{"compound": "Sr₂PdRhO₆", "space_group": "#12", "method": "DFT-r2SCAN", "mean Bader basin volume (Sr) [Å³]": 16.0, "mean Bader basin volume (Pd) [Å³]": 16.1, "mean Bader basin volume (Rh) [Å³]": 10.0, "mean Bader basin volume (O) [Å³]": 12.7}
{"compound": "Y2ScIn", "space_group": "P21/m", "method": "DFT-r2SCAN", "mean Bader basin volume (Y) [Å³]": 21.7, "mean Bader basin volume (Sc) [Å³]": 25.3, "mean Bader basin volume (In) [Å³]": 43.2}
{"compound": "RbBa₂Mg₂F₉", "space_group": "#160", "method": "DFT-r2SCAN", "mean Bader basin volume (Rb) [Å³]": 21.6, "mean Bader basin volume (Ba) [Å³]": 22.5, "mean Bader basin volume (Mg) [Å³]": 4.5, "mean Bader basin volume (F) [Å³]": 13.9}
{"compound": "Ba2ZnF8", "space_group": "C2/m", "method": "DFT-r2SCAN", "mean Bader basin volume (Ba) [Å³]": 22.9, "mean Bader basin volume (Zn) [Å³]": 7.9, "mean Bader basin volume (F) [Å³]": 13.5}
{"compound": "Ti2Pd9Cu", "space_group": "P4/mmm", "method": "DFT-r2SCAN", "mean Bader basin volume (Ti) [Å³]": 9.4, "mean Bader basin volume (Pd) [Å³]": 16.1, "mean Bader basin volume (Cu) [Å³]": 11.8}
{"compound": "La5Au4In", "space_group": "P4/mmm", "method": "DFT-r2SCAN", "mean Bader basin volume (La) [Å³]": 23.4, "mean Bader basin volume (Au) [Å³]": 31.0, "mean Bader basin volume (In) [Å³]": 35.0}
{"compound": "K₃AcSb₂Se₆", "space_group": "#12", "method": "r2SCAN+rVV10", "mean Bader basin volume (K) [Å³]": 21.8, "mean Bader basin volume (Ac) [Å³]": 25.8, "mean Bader basin volume (Sb) [Å³]": 22.9, "mean Bader basin volume (Se) [Å³]": 38.3}
{"compound": "ZrPt₂Cu₂", "space_group": "#12", "method": "DFT-r2SCAN", "mean Bader basin volume (Zr) [Å³]": 12.2, "mean Bader basin volume (Pt) [Å³]": 19.2, "mean Bader basin volume (Cu) [Å³]": 12.1}
{"compound": "RbYSe4", "space_group": "P4/nbm", "method": "r2SCAN+rVV10", "mean Bader basin volume (Rb) [Å³]": 28.6, "mean Bader basin volume (Y) [Å³]": 15.0, "mean Bader basin volume (Se) [Å³]": 30.7}
{"compound": "(H₃O)Al(H₅O₂)F₅·2H₂O", "space_group": "#7", "method": "r2SCAN+rVV10", "mean Bader basin volume (Al) [Å³]": 3.0, "mean Bader basin volume (O) [Å³]": 17.8, "mean Bader basin volume (H) [Å³]": 1.4, "mean Bader basin volume (F) [Å³]": 14.4}
{"compound": "MgVB₄", "space_group": "#191", "method": "DFT-r2SCAN", "mean Bader basin volume (Mg) [Å³]": 4.9, "mean Bader basin volume (V) [Å³]": 8.3, "mean Bader basin volume (B) [Å³]": 9.8}
{"compound": "TiMnPt₂", "space_group": "#123", "method": "DFT-r2SCAN", "mean Bader basin volume (Ti) [Å³]": 9.3, "mean Bader basin volume (Mn) [Å³]": 10.9, "mean Bader basin volume (Pt) [Å³]": 19.5}
{"compound": "Zr3O", "space_group": "R-3c", "method": "DFT-r2SCAN", "mean Bader basin volume (Zr) [Å³]": 20.6, "mean Bader basin volume (O) [Å³]": 10.2}
{"compound": "Cs₃Mn₃V₄O₁₆", "space_group": "#2", "method": "r2SCAN+U", "mean Bader basin volume (Cs) [Å³]": 35.6, "mean Bader basin volume (Mn) [Å³]": 7.9, "mean Bader basin volume (V) [Å³]": 7.7, "mean Bader basin volume (O) [Å³]": 16.7}
{"compound": "Y₄ZnN₃", "space_group": "#194", "method": "DFT-r2SCAN", "mean Bader basin volume (Y) [Å³]": 14.5, "mean Bader basin volume (Zn) [Å³]": 30.5, "mean Bader basin volume (N) [Å³]": 16.3}
{"compound": "CrRh₄Ge₂", "space_group": "#166", "method": "DFT-r2SCAN", "mean Bader basin volume (Cr) [Å³]": 9.1, "mean Bader basin volume (Rh) [Å³]": 16.8, "mean Bader basin volume (Ge) [Å³]": 12.7}